GaAs [F-43m, cubic], As vacancy at the As-core Lomer dislocation, Burgers vector 1/2⟨110⟩, line along ⟨110⟩, glide plane (001), core structure: 5/7 ring, one defect per 16.0 Å of line by r2SCAN (remark: this method missed its lab check in Si; the clean dislocation would itself be charged; includes the potential of a charged line, which depends on the cell; the crystal between the cell's cores is strongly sheared) -> dislocation binding energy (positive = attractive), EF at 47% of the gap above the VBM, charge -1 at the core and +1 in the bulk 1.68 eV
amorphous In-Ga-Zn oxide (In:Ga:Zn = 5:1:3), O atom (bonded to 3 In; 3.38 Å from the defect) at an O vacancy with one H 3.8 Å away (charge -1; as H on metal; the missing O was bonded to 1 Ga and 2 Zn; the metals nearest to the vacant site are In at 1.6 Å, In at 1.8 Å, Zn at 1.9 Å, Zn at 3.5 Å and In at 3.6 Å) by r2SCAN (remark: such values missed their lab check; a learned potential made the glass; it may ionize in a larger cell; metals trap two of the electrons, and in HSE06 such forms are almost never as stable as charge +1) -> ¹⁷O quadrupole coupling constant (C_Q) 4.07 MHz, asymmetry ηQ of the quadrupole coupling tensor 0.34
silicon vacancy close to the Si(111)/SiO2 interface, 3.8 Å into the Si from interface 2, at a site bonded to 4 Si by HSE06 (remark: one site in one model; one charge is only metastable; a nearby site is lower; a lower state of another sort isn't counted; includes a wider rearrangement of the stack; the defect moves or rebonds away from this site; this method missed its lab check) -> Fermi energy relative to the Si VBM at which charge states +1 and 0 are equally stable -0.34 eV, EC − Et (+1/0, Si) 1.47 eV, thermodynamic charge-state transition energy (+1/0) measured from the valence band top of amorphous SiO2 3.31 eV, conduction band minimum of amorphous SiO2 minus the (+1/0) charge transition level 4.17 eV, Fermi energy relative to the Si VBM at which charge states 0 and -1 are equally stable 1.17 eV, EC − Et (0/-1, Si) -0.04 eV
N at a subsurface interstitial site of Al-terminated NiAl(100), 1.5 N atoms/nm², most stable site 2.15 to 4.3 Å deep by rev-vdW-DF2 -> N height above the topmost atoms of the clean surface -4.13 Å, nearest-neighbor N–Ni distance 1.89 Å, nearest-neighbor N–Al distance 1.93 Å, N Bader charge -2.16 e